DFT results

crystal & space group & system & method & remark & result \\
\hline
V2O & C222, No. 21 & - & PBE+U & - & density of states within about 0.2 eV of the Fermi level 0.757 states/eV per atom; mean Fermi velocity 1.891 10⁵ m/s \\
WTaNbMo3 & Cmm2 & - & revPBE & - & density of states within about 0.2 eV of the Fermi level 0.507 states/eV per atom \\
Ga2PBi & R3m, No. 160 & uniaxial strain ε = -2% along [0001] & DFT (LDA) & - & density of states within about 0.2 eV of the Fermi level 0.110 states/eV per atom; energy relative to the unstrained cell 3.148 meV/atom; uniaxial stress, positive in tension -2.133 GPa \\
TaWRu & Amm2, No. 38 & - & DFT-r2SCAN & - & density of states within about 0.2 eV of the Fermi level 0.774 states/eV per atom \\
ZrMoSiGe & Pmm2, No. 25 & lattice fixed to that of ZrTiSiGe & BLYP & - & density of states within about 0.2 eV of the Fermi level 0.893 states/eV per atom \\
InAlNSb & P3m1, No. 156 & strained +1.5% in shear between [11-20] and [1-100] & DFT-PBEsol & - & density of states within about 0.2 eV of the Fermi level 0.241 states/eV per atom; shear stress 0.143 GPa \\
Ti2CN & R-3m, No. 166 & - & DFT-r2SCAN & - & density of states within about 0.2 eV of the Fermi level 0.325 states/eV per atom; mean Fermi velocity 6.087 10⁵ m/s \\
Sr2ZrRuO6 & I4/m, No. 87 & - & DFT-PBEsol & - & density of states within about 0.2 eV of the Fermi level 0.268 states/eV per atom; spin polarisation near the Fermi level -96.20 %; largest spin moment on one atom 1.063 μB \\
Os4Cd3Si3 & C2/m, No. 12 & - & revTPSS & doubtful: the average over energy may be far from the value at the Fermi level itself, and can even change the other way & density of states within about 0.2 eV of the Fermi level 0.695 states/eV per atom \\
RhCuAl4 & Cmmm, No. 65 & pressure: 10 GPa & vdW-DF-C09 & - & density of states within about 0.2 eV of the Fermi level 0.381 states/eV per atom \\
La2Au4GaSb & R-3m, No. 166 & -2.4% (10-10) biaxial strain & PW91 & doubtful & density of states within about 0.2 eV of the Fermi level 0.419 states/eV per atom \\
ScGaN2 & P4/mmm & on the lattice of ScInN2 & DFT-PBEsol & doubtful & density of states within about 0.2 eV of the Fermi level 0.066 states/eV per atom \\
Ni4GeSi3 & Pm, No. 6 & uniaxial strain ε = +0.5% along [100] & DFT (LDA) & - & density of states within about 0.2 eV of the Fermi level 0.265 states/eV per atom; energy relative to the unstrained cell 0.131 meV/atom; uniaxial stress, positive in tension 0.960 GPa \\
Nb4Te3 & R-3m & - & DFT-PBE & - & density of states within about 0.2 eV of the Fermi level 1.101 states/eV per atom \\
Sc2GaPAs2 & P-6m2, No. 187 & - & DFT-PBE & - & density of states within about 0.2 eV of the Fermi level 0.330 states/eV per atom \\
BaCaTa2O6 & P4/mmm, No. 123 & pressure: 10 GPa & DFT (LDA) & - & density of states within about 0.2 eV of the Fermi level 0.230 states/eV per atom \\
TaWCo4 & F-43m & - & DFT-PBE & - & density of states within about 0.2 eV of the Fermi level 1.633 states/eV per atom; spin polarisation near the Fermi level -15.41 %; largest spin moment on one atom 0.284 μB \\
PbGe3 & P-4m2 & - & r2SCAN+rVV10 & - & density of states within about 0.2 eV of the Fermi level 0.077 states/eV per atom; shear modulus (Hill average) 31.56 GPa; Young's modulus (Hill average) 79.53 GPa; elastic constant C11 101.2 GPa; elastic constant C12 26.05 GPa; elastic constant C13 38.92 GPa \\
Cr3Si & Fm-3m, No. 225 & - & DFT (LDA) & doubtful & density of states within about 0.2 eV of the Fermi level 0.827 states/eV per atom; mean Fermi velocity 2.870 10⁵ m/s; spin polarisation near the Fermi level -3.24 %; largest spin moment on one atom 0.877 μB \\
BaTaO3 & Pm-3m & - & WC & - & density of states within about 0.2 eV of the Fermi level 0.227 states/eV per atom \\
Pb2SbTaO6 & P4/mmm, No. 123 & lattice fixed to that of Ba2SbTaO6 & DFT-PBE & - & density of states within about 0.2 eV of the Fermi level 0.161 states/eV per atom \\
MoSn2S2Se4 & P-3m1 & at 3 GPa & DFT-PBE & doubtful & density of states within about 0.2 eV of the Fermi level 0.195 states/eV per atom \\
ThZn4C4 & I4/m, No. 87 & - & DFT-PBEsol & - & density of states within about 0.2 eV of the Fermi level 0.760 states/eV per atom \\
BaTi3O6 & P4/mmm, No. 123 & pressure: 6 GPa & DFT-PBEsol & - & density of states within about 0.2 eV of the Fermi level 0.427 states/eV per atom; spin polarisation near the Fermi level 61.38 %; largest spin moment on one atom 1.430 μB \\